First-principles data

monoclinic HfO₂, nearest-neighbor Ti_Hf–Lu_Hf pair, net charge -1 e by r2SCAN (remark: such values missed their lab check) → initial-state O 1s core-level binding energy shift relative to the pristine crystal for an atom 4.1 Å from the defect center (higher value of 2 inequivalent site types at that distance) -0.30 eV
indium gallium oxide (amorphous, 2 In per 1 Ga), In atom (bonded to 5 O; 3.78 Å from the defect) at an O vacancy holding two H (charge 0; as two H on metals; the missing O was bonded to 1 In and 2 Ga; nearest metals Ga at 1.9 Å, Ga at 2.0 Å, In at 2.5 Å, In at 3.1 Å and In at 3.3 Å) by LAK on r2SCAN geometries (remark: such values missed their lab check, which had only other elements; a learned potential made the glass) → ¹¹⁵In NMR quadrupolar coupling parameter C_Q 298 MHz
N2 adsorbed on Mo(110) precovered with 2.3 acac per nm², 1.75 nm² cell, acac: acetylacetonate by rev-vdW-DF2 (remark: the layer rearranges into a higher form than its reference, and a lower one may exist; the layer has a lower arrangement that the search missed) → shortest N-Mo distance (adsorbate N, surface Mo) 2.02 Å, adsorbate N–N bond length 1.32 Å
the reaction Rh(acac)(CO)2* → Rh(CH3C(O)CHC(CH2)O)(CO)2* + H* on Rh(211) precovered with 5.6 Al per nm², 1.78 nm² cell, acac: acetylacetonate by RPBE//rev-vdW-DF2 (remark: it may split as it lands) → forward barrier E_a,fwd, referenced to the adsorbed reactant 1.40 eV
amorphous multicomponent oxide with In, Ga and Zn cations in a mole ratio of 3:1:1, Ga atom (with a share of the trapped electrons; neighbours O at 1.91, 1.91 and 2.01 Å; nearest metal In at 2.86 Å; 1.44 Å from the defect) at an O vacancy with one H 2.9 Å away (charge -1; as H on metal; the missing O was bonded to 2 In, 1 Ga and 1 Zn; the metals nearest to the vacant site are Ga at 1.4 Å, In at 2.0 Å, In at 2.2 Å, Zn at 2.4 Å and Ga at 3.2 Å) by r2SCAN (remark: a learned potential made the glass; the structure isn't a minimum in HSE06; it may ionize in a larger cell; metals trap two of the electrons, and in HSE06 such forms are almost never as stable as charge +1) → increase in s-electron count within the atomic sphere relative to the same atom without the defect 0.14
bare wurtzite ZnO(10-10), recoil ejection of Zn from the surface, single recoil event of 9.847 eV, Zn knocked outward at 0° to the surface normal, starting 0.34 Å below the highest atom, 3 Zn-O bonds to the substrate, 1.34 nm² supercell at 0 K by r2SCAN molecular dynamics → kinetic energy of Zn along the surface normal at t = 9.73 fs 9.20 eV, kinetic energy of Zn along the surface normal at t = 20.5 fs 7.46 eV, kinetic energy of Zn along the surface normal at t = 32.82 fs 5.25 eV, kinetic energy of Zn along the surface normal at t = 45.03 fs 3.77 eV, kinetic energy of Zn along the surface normal at t = 62.19 fs 2.58 eV, kinetic energy of Zn along the surface normal at t = 83.18 fs 1.47 eV
Hf diffusion along the Σ11 (113)[1-10] symmetric tilt grain boundary in fcc Ir by PBEsol (remark: the same calculation in r2SCAN missed its lab check) → activation enthalpy of diffusion in the [1-10] direction, including any defect formation enthalpy 3.13 eV, activation enthalpy of diffusion in the [33-2] direction, including any defect formation enthalpy 4.15 eV, minimum activation energy over directions, referenced to bulk diffusion -1.40 eV, effective boundary activation energy with segregation, Q_gb + E_seg, minus the bulk activation energy (lowest-Q direction) -1.74 eV
rutile SnO₂, Pt_Sn defect, charge +1, spin 1/2, about D2h symmetry, nucleus: Sn with 6 O at 2.06 to 2.08 Å, 3.2 Å from the atom with the most spin, mean of 2 alike by HSE06 (remark: the isotropic part lacks core polarization) → A(¹¹⁹Sn) principal value (smallest in magnitude) 23.6 MHz, A(¹¹⁹Sn) principal value (middle in magnitude) 24.3 MHz, tin-119 hyperfine tensor eigenvalue with the largest absolute value 25.0 MHz
C bulk diffusion in Ta (bcc) by PBEsol (remark: the same calculation in r2SCAN missed its lab check) → Q (formation + migration) 1.61 eV
diamond cubic Si (Fd-3m), C on Si's site next to interstitial Co, net spin 2 μB at charge +1 and 1 μB at charge 0 by r2SCAN (remark: the pair isn't bound at some charges; one charge would lose its carrier to a band; this method missed its lab check) → ε(+1/0) − E_v -0.01 eV, donor ionization energy (+1/0) 0.79 eV
gallium zinc oxide (amorphous, 1 Ga per 1 Zn), O atom (of a hydroxyl; neighbours Zn at 1.96 Å (which has 4 O), Zn at 2.01 Å (4 O), Zn at 2.09 Å (4 O); H at 0.974 Å; 0.97 Å from the defect) at an O vacancy holding two H (charge +2; as one H on metal and a hydroxyl; the missing O was bonded to 2 Ga and 1 Zn; nearest metals Ga at 1.8 Å, Zn at 2.2 Å, Ga at 2.9 Å, Zn at 3.1 Å and Ga at 3.2 Å) by LAK ΔSCF on r2SCAN geometries (remark: a learned potential made the glass; without the cell's charged background, about 0.2 eV higher per unit of positive charge) → core-electron binding energy shift ΔCEBE of O 1s from the O mean in the defect-free film 1.40 eV
ZrO₂ in the tetragonal P42/nmc structure with Nd replacing 6.25% of the cations, charge-balanced by vacancies on 1.56% of the O sites, epitaxial constraint: polar phase (001), biaxial strain 0%, orientation of lowest energy for this phase, 1 SQS, Zr₃₀Nd₂O₆₃ by HSE06 on r2SCAN+rVV10 geometries (remark: not checked against measurements; 4f levels left out) → calculated energy band gap (counting any defect levels) 5.58 eV
amorphous InGaZnO4, H atom (neighbours Zn at 1.72 Å (which has 3 O), In at 1.99 Å (5 O); nearest O at 2.60 and 2.85 Å) at an O vacancy holding one H (charge 0; as H on metal; the missing O was bonded to 3 In and 1 Zn; nearest metals Zn at 1.8 Å, In at 2.2 Å, In at 2.4 Å, In at 2.4 Å and Ga at 3.7 Å) by HSE06 on r2SCAN geometries (remark: a learned potential made the glass; it may ionize in a larger cell; this form is never the stable one in HSE06) → local s spin magnetization inside the PAW sphere 0.023 electrons
amorphous Ga-Zn oxide (Ga:Zn = 5:1), O atom (bonded to 3 Ga; 3.82 Å from the defect) at interstitial H (charge -1; as H on metal; nearest metals Zn at 1.6 Å, Ga at 1.7 Å, Ga at 3.0 Å, Ga at 3.1 Å and Ga at 3.6 Å) by r2SCAN (remark: not checked against measurements; a learned potential made the glass; usually not the lowest form at this charge; without the cell's charged background, about 0.2 eV higher per unit of positive charge; with the core hole its sign may differ) → O 1s BE shift (initial state only) vs. mean O BE of the defect-free film 0.63 eV, defect-induced initial-state shift in the O 1s binding energy of the same atom 0.01 eV
HfO₂ with the monoclinic P21/c structure and dual cation substitution by Y (6.25%) and V (6.25%), no applied stress, one SQS realization with cell contents Hf₂₈Y₂V₂O₆₄ by r2SCAN+rVV10 → effective coordination number (ECN) of Y 6.6, average bond length l_av of Y 2.246 Å, effective coordination number (ECN) of Hf 6.6, average bond length l_av of Hf 2.120 Å, effective coordination number (ECN) of V 4.4, average bond length l_av of V 1.828 Å
bixbyite In₂O₃, nearest-neighbor V_In–N_O pair, charge +1, spin 1/2, on the In site with 6 O at a mean 2.19 Å, about C1 symmetry, nucleus: N with 2 O at 1.36 to 1.37 Å, part of the defect and with the most spin by HSE06 (remark: this charge is never the stable one) → principal component of A(¹⁴N) with the smallest absolute value 2.82 MHz, nitrogen-14 hyperfine interaction tensor eigenvalue with the middle absolute value 4.60 MHz, largest-magnitude principal value of the ¹⁴N hyperfine tensor 133 MHz, core-polarization contribution to the ¹⁴N isotropic hyperfine coupling constant -42.5 MHz
dissociation of adsorbed (CH₃)₃CNH₂ into adsorbed CH₃C(CH₂)(CH₃)NH₂ and H on Pt(111) by harmonic transition-state theory on rev-vdW-DF2 (remark: this method missed its lab check on barriers) → log10 of the forward rate constant in s⁻¹ at 200 °C 4.7, log10 of the forward rate constant in s⁻¹ at 300 °C 6.0, log10 of the forward rate constant in s⁻¹ at 400 °C 7.0, base-10 logarithm of the per-site reverse rate constant in s⁻¹ at 300 °C and unit coverages 5.1, reactive sticking coefficient at 300 °C (log10) 0.0
bilayer of BiTeBr (Te-Bi-Br from the bottom) on BiTeBr (Br-Bi-Te from the bottom) sliding from AcB CbA to AcB AcB stacking, stacking order: bottom → top, anions: uppercase by optB86b-vdW (remark: not checked against measurements; sensitive to the choice of valence shells) → interlayer binding energy (in AcB AcB stacking) 19.99 meV/Å², sliding barrier (out of AcB AcB stacking) 35.77 meV per unit cell, sliding barrier per area (out of AcB AcB stacking) 2.270 meV/Å², sliding barrier (out of AcB CbA stacking) 15.11 meV per unit cell, peak interlayer shear stress (out of AcB AcB stacking) 448 MPa
aqueous Sn(OH)F₂-OSn(OH)₃ + H₂O₂ reaction (Sn–O cleaved, etchant O–O bond preserved, SnO₂ cluster model), 1 M etchant, 3 more waters treated explicitly, bond from the metal to the incoming group forms first by LC-ωPBE-D3(BJ)/SMD//B3LYP-D4 (remark: this method missed its lab check; rough, as its top isn't a saddle; the metal has fewer neighbors than in many solids, so may react far more easily than its film; the metal may hold too few waters; ωB97M-V's barriers on metals are below measured ones; forms with a further bridge, which can be much lower, were left out) → activation free energy at 25 °C (largest rise from the reactants or any earlier minimum, on or off the pathway) 59.3 kJ mol⁻¹, decadic logarithm of the Eyring–Polanyi rate per bond in s⁻¹ at 25 °C with etchant at 1 mol dm⁻³ 2.4
amorphous multicomponent oxide with In, Ga and Zn cations in a mole ratio of 1:4:1, O atom (bonded to 1 In and 2 Ga at 1.82 to 2.14 Å), pristine, quenched model 3 by r2SCAN with semicore states (remark: such values missed their lab check; a learned potential made the glass) → NQCC C_Q for ¹⁷O 5.46 MHz
amorphous In-Ga-Zn oxide (In:Ga:Zn = 3:2:1), In atom (bonded to 5 O; 2.99 Å from the defect) at interstitial H (charge +1; as a hydroxyl; nearest metals Ga at 2.2 Å, Ga at 2.4 Å, Zn at 2.5 Å, In at 3.0 Å and In at 3.0 Å) by HSE06 on r2SCAN geometries (remark: such values missed their lab check, which had only other elements; a learned potential made the glass) → ¹¹⁵In NMR quadrupolar coupling parameter C_Q 272 MHz
(101)-oriented α-cristobalite SiO₂ with a single-silanol surface concentration of 4.9 × 10¹⁴ cm⁻², surface O atom (bonded to Si, and to Cr of the adsorbate; 0.4 Å below the adsorbate-free surface's top heavy atom) beside the adsorbed product of the step O-H* + CrO2Cl2 → O-CrO2Cl* + HCl, at a coverage of 0.61/nm² by r2SCAN on r2SCAN+rVV10 geometries (remark: the product may have lower forms; less sure, as electrons probably drifted into a level that the hole pulls down) → Q_Bader of O (final state, incl. core-hole charge) -0.77 e
unmodified MgO (100) surface, ordered monolayer of the carboxylic acid C9H18O2 (R-COOH → RCOO* + H*, R = octyl, H* on a surface anion), grafting density 3.79 molecules/nm², 1 per simulation cell by rev-vdW-DF2 (remark: this kind of calculation missed its lab check; such changes were mostly too negative) → work function shift relative to the uncoated surface, from the vacuum potential step in the absence of band bending 0.87 eV
the reaction HfF4* + H* → HfF3* + HF* on Si-terminated HfSi(210) (axes b < c < a) by optB88-vdW//rev-vdW-DF2 (remark: the same calculation in rev-vdW-DF2 missed its lab check) → reaction barrier referenced to the separately adsorbed reactants 2.23 eV
the reaction SiH2Cl2* → SiHCl2* + H* on Si-terminated IrSi(011) (axes b < a < c) precovered with 5.1 F per nm², 1.57 nm² cell by harmonic transition-state theory on optB88-vdW//rev-vdW-DF2 (remark: the same calculation in rev-vdW-DF2 missed its lab check on clean surfaces' barriers; any barrier to entering the layer is left out) → log10 of the probability of reaction per impinging gas molecule at 300 °C, provided the layer does not block it -0.2
gallium zinc oxide (amorphous, 1 Ga per 2 Zn), O atom (neighbours Ga at 1.86 Å (which has 5 O), Zn at 1.96 Å (4 O), Zn at 2.00 Å (3 O); 3.05 Å from the defect) at interstitial H (charge -1; as H on metal; nearest metals Zn at 1.7 Å, Zn at 1.8 Å, Zn at 2.7 Å, Zn at 3.0 Å and Zn at 3.3 Å) by r2SCAN (remark: such values missed their lab check; a learned potential made the glass; usually not the lowest form at this charge; includes a lasting rearrangement of the glass) → NQCC C_Q for ¹⁷O -4.18 MHz, electric field gradient asymmetry parameter 0.89
monoclinic ZrO₂, Ir_Zr defect, charge 0, spin 1/2, about C1 symmetry, nucleus: O with 1 Ir at 2.12 Å and 3 Zr at 2.18 to 2.41 Å, 2.12 Å from the atom with the most spin by r2SCAN on HSE06 geometries (remark: in a test radical the isotropic part was over 25% off the all-electron value) → isotropic ¹⁷O hyperfine constant A_iso -6.97 MHz, anisotropic ¹⁷O hyperfine coupling constant b (A∥ = a + 2b) -4.47 MHz
α-Al2O3 (R-3c), Ir on Al's site, charge -1, spin 1/2, about C1 symmetry, nucleus: O with 3 Al at 1.82 to 2.01 Å and 1 Ir at 2.08 Å, 2.08 Å from the atom with the most spin by HSE06 → p-orbital spin population in the atom's PAW sphere 0.004 electrons
beta-Ga2O3 (C2/m), S on O's site next to a vacancy of Ga, on the Ga site with 4 O neighbours at a mean 1.84 Å and the O site with 3 Ga neighbours at a mean 1.87 Å, net spin 0 μB at charge +1 and 1 μB at charge 0 by HISS (remark: one charge is never the lowest (negative U); the same atoms are lower as another defect; it has rearranged away from the named sites; this method missed its lab check) → ε(+1/0) − E_v 4.46 eV, donor ionization energy (+1/0) 0.93 eV
CH₃ adsorbate on the CoAl(110) slab with mixed Al–Co termination and a pre-existing adlayer of 4.4 AlCl units per nm², cell cross-section 0.91 nm^2 by rev-vdW-DF2 → shortest C-Al distance (adsorbate C, surface Al) 2.18 Å, shortest C-Co distance (adsorbate C, surface Co) 2.18 Å, longest C–H bond in the adsorbed species 1.12 Å
4H-SiC, nearest-neighbor Cᵢ–Ti_Si pair, most stable configuration of each charge state by DD-r2SCAN (remark: not checked against measurements) → acceptor ionization energy (0/-1) 2.32 eV, pressure dependence of the (0/-1) level above E_V, d(E_T − E_V)/dP 12 meV/GPa, pressure coefficient of E_C − ε(0/-1) -9 meV/GPa
the transition state of the gas-phase abstraction Mo(N(CH3)2)4 + CH3 → Mo(CH3NCH2)(N(CH3)2)3 + CH4, doublet path by ωB97X-D3(BJ) → absolute frequency of the imaginary mode 1270 1/cm, Mo–C distance for the extra bond between the two reactants 2.34 Å, Mo–C Mayer BO (additional inter-reactant bond) 0.73, sum of Hirshfeld charges on the atoms of the first reactant 0.09 e, net spin population on the first reactant fragment 1.00